Simulation summary

* B for Si in plane 2 (site 2, with 1 Zr and 4 Si as neighbours) at a contact of amorphous Zr0.50Si0.50 on Si, sample 2: HSE06 with spin–orbit coupling energy of segregation from the bulk -1.09 eV, n-SBH change 0.543 eV
* Σ11(113) grain boundary in cobalt with nitrogen occupying interstitial position 1: PET-OMATPES (a learned potential) grain boundary segregation energy per defect -0.17 eV, grain boundary energy 0.314 J/m², excess volume ΔV/A 0.416 Å
* O on Ti(0001) under +2% strain: BEEF-vdW (Quantum ESPRESSO) adsorption energy of oxygen at a coverage of 1/4 ML -5.89 eV, frequency of the oxygen vibration normal to the surface at 1/4 ML coverage 443 cm⁻¹
* O-covered Ru–Ir–Ru(0001) surface under a strain of +4%: r2SCAN (VASP) adsorption energy of oxygen at a coverage of 1/4 ML -3.23 eV, ΔE_ads(O, 1/4 → 1/2 ML) -2.73 eV, work-function change Δφ at 1/4 monolayer 0.25 eV, frequency of the oxygen vibration normal to the surface at 1/4 ML coverage 460 cm⁻¹
* Σ5 (310) coincidence site lattice (CSL) boundary in Cu: LDA (CP2K, on a learned potential's structure) area-specific resistance (ASR) 0.1468 fΩ m²
* niobium (110) surface with adsorbed O atoms: HSE06 (our DFT code) adsorption energy of oxygen at a coverage of 1/4 ML -5.05 eV, ΔE_ads(O, 1/4 → 1/2 ML) -4.76 eV, E_ads(O) from 1/2 to 1 ML -3.80 eV, work-function change Δφ at 1/4 monolayer -0.21 eV
* Ru (10-15) GB + S interstitial (site #1): PET-MAD (a learned potential) grain boundary segregation energy per defect -1.30 eV, grain boundary energy 1.04 J/m², excess volume ΔV/A 0.469 Å
* P migration along the O–Ge–O path (Ge replacing Si⁴⁺) at the Si(001)/SiO2 interface under -5.0% strain (model A, around site 28, Si–O–Si angles of 148° and 148°): PET-MAD (a learned potential) reaction energy ΔE for the diffusion step 0.183 eV, activation barrier E_a for the diffusion jump 1.42 eV
* O on Pt(111) under -4.5% strain: r2SCAN (our DFT code, four layers) adsorption energy of oxygen at a coverage of 1/4 ML -0.797 eV, ΔE_ads(O, 1/4 → 1/2 ML) -0.741 eV
* Σ19(116) grain boundary in Mo (structure 2) with C at interstitial site 1: r2SCAN grain boundary segregation energy per defect -1.50 eV, grain boundary energy 1.43 J/m², excess volume ΔV/A 0.303 Å, area-specific resistance (ASR) 0.918 fΩ m²
* P dopant occupying Si site 1 in layer 3 of an amorphous Ti0.50(Si,Ge)0.50 contact to Si0.5Ge0.5 (3 Ge and 1 Si nearest neighbors, sample 7): HSE06 with spin–orbit coupling energy of segregation from the bulk -0.7 eV, n-SBH change -0.949 eV
* the insertion of BF into H3Ge-NH2: OrbMol (a learned potential, on PBE0 structures) E_bind of the complex -11.13 kJ mol⁻¹, energy of reaction -310.20 kJ mol⁻¹
* germanium jump along the Si²⁺–O–Si⁴⁺ bridge at a rough, -3.0% strained interface between Si(001) and SiO2 (across 15, Si–O–Si angle of 142°): PET-MAD (a learned potential) reaction energy ΔE for the diffusion step 0.712 eV, activation barrier E_a for the diffusion jump 1.66 eV
* Σ9(114) GB in W (model 2) with F replacing the W atom at the expanded site: PET-MAD (a learned potential) grain boundary segregation energy per defect -2.02 eV, excess volume ΔV/A 0.739 Å
* single P hop via Si⁰-Si²⁺-O (Si(111)/SiO2 interface, model A, entry no. 60, r(Si-Si) = 2.39 Å, θ(Si-O-Si) = 147°, strain ε = -3.1%): HSE06 E_f (relative to the atom in c-Si) 1.07 eV, reaction energy ΔE for the diffusion step 1.90 eV, activation barrier E_a for the diffusion jump 1.90 eV
* oxygen on Ni(111): HSE06 (our DFT code) adsorption energy of oxygen at a coverage of 1/4 ML -2.23 eV, ΔE_ads(O, 1/4 → 1/2 ML) -0.701 eV, work-function change Δφ at 1/4 monolayer 1.42 eV
* Sb substituting for Si in atomic layer 2 of the interface between amorphous Ti0.50Si0.50 and Si (site 3, coordinated by 2 Ti and 4 Si, sample 14): r2SCAN (VASP, relaxed, force limit: 0.01, spin orbit: False) energy of segregation from the bulk -0.987 eV, n-SBH change -0.0353 eV, dopant-induced volume change ΔV 11.3 Å^3
* (10-13) ruthenium grain boundary with carbon atoms occupying interstices 2 and 3: PET-MAD (a learned potential) grain boundary segregation energy per defect -0.0209 eV, grain boundary energy 0.593 J/m², excess volume ΔV/A 0.514 Å
* O_ads on Co(0001) covered with one monolayer of Ni: the mean of r2SCAN and BEEF-vdW adsorption energy of oxygen at a coverage of 1/4 ML -2.15 eV, E_ads(O) from 1/2 to 1 ML 0.286 eV, work-function change Δφ at 1/4 monolayer 1.02 eV, frequency of the oxygen vibration normal to the surface at 1/4 ML coverage 496 cm⁻¹, swap energy of the two topmost layers of the oxygen-covered surface -0.12 eV/atom
* a Σ11(113) grain boundary in Ir with H in hole 1: PET-MAD (a learned potential) grain boundary segregation energy per defect -0.33 eV, grain boundary energy 0.0249 J/m², excess volume ΔV/A 0.250 Å
* atomic oxygen on the Fe monolayer supported on Ti(0001) at a strain of +3%: PET-MAD (a learned potential) adsorption energy of oxygen at a coverage of 1/4 ML -5.57 eV, ΔE_ads(O, 1/4 → 1/2 ML) -4.98 eV, E_ads(O) from 1/2 to 1 ML -3.59 eV, frequency of the oxygen vibration normal to the surface at 1/4 ML coverage 347 cm⁻¹
* Pb migration along the O–Ge–O path (Ge replacing Si⁴⁺) at the Si(001)/SiO2 interface under +4.2% strain (model A, around site 1, Si–O–Si angles of 118° and 132°): PET-MAD (a learned potential) E_f (relative to the atom in c-Si) 1.03 eV, reaction energy ΔE for the diffusion step -1.06 eV
* a Σ3(111) grain boundary in Mo: r2SCAN (CP2K, on a learned potential's structure) area-specific resistance (ASR) 0.7194 fΩ m²
* N moving between two O atoms bonded to the same Si⁴⁺ at the Si(111)/SiO2 interface (model A, around site 1, with Si–O–Si angles of 117° and 117°): HSE06 reaction energy ΔE for the diffusion step 0.847 eV, activation barrier E_a for the diffusion jump 3.39 eV